LaRhSn (Pnma) was studied in r²SCAN, where its interband ε2 (3 eV) equals 14 and its interband ε2 (5 eV) equals 9.5.

Within r²SCAN, Ag6GeO4(SO4) (I4_1/amd) is found to have an interband ε2 (0.5 eV) of 0.01, an interband ε2 (0.75 eV) of 0.02, an interband ε2 (1 eV) of 0.19, an interband ε2 (1.25 eV) of 0.83, an interband ε2 (1.5 eV) of 1.4 and an interband ε2 (2 eV) of 1.3.

Within r²SCAN, TiFeZn (I4mm) is found to have an interband ε2 (3 eV) of 16 and an interband ε2 (5 eV) of 7.5.

Within r²SCAN, CoGe4 (I4/mmm) is found to have an interband ε2 (0.5 eV) of 60, an interband ε2 (0.75 eV) of 49, an interband ε2 (1 eV) of 49, an interband ε2 (1.25 eV) of 35, an interband ε2 (1.5 eV) of 24 and an interband ε2 (2 eV) of 21.

Ti5P2 (C2/c) was studied in r²SCAN, where its interband ε2 (3 eV) equals 12 and its interband ε2 (5 eV) equals 9.3.

Au2SbP2 (C2/m) was studied in r²SCAN, where its interband ε2 (3 eV) equals 16 and its interband ε2 (5 eV) equals 9.1.

Within r²SCAN, Sc6AlTe2 (P-62m) is found to have an interband ε2 (3 eV) of 8.9 and an interband ε2 (5 eV) of 10.

Mg5Zn4 (C2/m) was studied in r²SCAN, where its interband ε2 (0.5 eV) equals 127, its interband ε2 (0.75 eV) equals 70, its interband ε2 (1 eV) equals 45, its interband ε2 (1.25 eV) equals 34, its interband ε2 (1.5 eV) equals 32 and its interband ε2 (2 eV) equals 22.

Within r²SCAN, LaPd7Bi2 (I4/mmm) is found to have an interband ε2 (3 eV) of 13 and an interband ε2 (5 eV) of 7.5.

Within r²SCAN, Na3Pt9B5 (Cmcm) is found to have an interband ε2 (3 eV) of 11 and an interband ε2 (5 eV) of 6.4.

MgCoNiSn (F-43m) was studied in r²SCAN, where its interband ε2 (0.5 eV) equals 15, its interband ε2 (0.75 eV) equals 11, its interband ε2 (1 eV) equals 5.8, its interband ε2 (1.25 eV) equals 8.1, its interband ε2 (1.5 eV) equals 11 and its interband ε2 (2 eV) equals 14.

Within r²SCAN, Mg6AgZn2 (P-3m1) is found to have an interband ε2 (3 eV) of 5.2 and an interband ε2 (5 eV) of 0.90.

Within r²SCAN, Ga8Al (P-1) is found to have an interband ε2 (3 eV) of 9.3 and an interband ε2 (5 eV) of 1.6.

La2Ga2Si (C2/m) was studied in r²SCAN, where its interband ε2 (0.5 eV) equals 42, its interband ε2 (0.75 eV) equals 32, its interband ε2 (1 eV) equals 25, its interband ε2 (1.25 eV) equals 22, its interband ε2 (1.5 eV) equals 22 and its interband ε2 (2 eV) equals 16.

Within r²SCAN, SrMgAg4 (F-43m) is found to have an interband ε2 (3 eV) of 6.1 and an interband ε2 (5 eV) of 2.4.

TmNiB4 (Pbam) was studied in r²SCAN, where its interband ε2 (3 eV) equals 10 and its interband ε2 (5 eV) equals 8.8.

Within r²SCAN, Cr2Ni9Rh (P4/mmm) is found to have an interband ε2 (3 eV) of 16 and an interband ε2 (5 eV) of 5.6.

Mg3RhPd2In3 (P-62m) was studied in r²SCAN, where its interband ε2 (3 eV) equals 9.8 and its interband ε2 (5 eV) equals 5.1.

Within r²SCAN, ZrFeCo (Imma) is found to have an interband ε2 (0.5 eV) of 56, an interband ε2 (0.75 eV) of 41, an interband ε2 (1 eV) of 40, an interband ε2 (1.25 eV) of 39, an interband ε2 (1.5 eV) of 38 and an interband ε2 (2 eV) of 27.

Within r²SCAN, BaZn2GaAl (I-4m2) is found to have an interband ε2 (3 eV) of 13 and an interband ε2 (5 eV) of 6.2.

LiTi2O4 (P2/m) was studied in r2SCAN+U, where its interband ε2 (0.5 eV) equals 7.0, its interband ε2 (0.75 eV) equals 6.2, its interband ε2 (1 eV) equals 5.5, its interband ε2 (1.25 eV) equals 3.5, its interband ε2 (1.5 eV) equals 2.0 and its interband ε2 (2 eV) equals 0.59.

Within r²SCAN, Sc3Cu2Al7 (R-3m) is found to have an interband ε2 (0.5 eV) of 40, an interband ε2 (0.75 eV) of 27, an interband ε2 (1 eV) of 27, an interband ε2 (1.25 eV) of 32, an interband ε2 (1.5 eV) of 34 and an interband ε2 (2 eV) of 28.

Within r2SCAN+rVV10, In2Nb3Se4S2 (P-6m2) is found to have an interband ε2 (0.5 eV) of 19, an interband ε2 (0.75 eV) of 20, an interband ε2 (1 eV) of 12, an interband ε2 (1.25 eV) of 8.3, an interband ε2 (1.5 eV) of 5.3 and an interband ε2 (2 eV) of 8.9.

Pd12PtSn3 (P4/mmm) was studied in r²SCAN, where its interband ε2 (3 eV) equals 12 and its interband ε2 (5 eV) equals 6.0.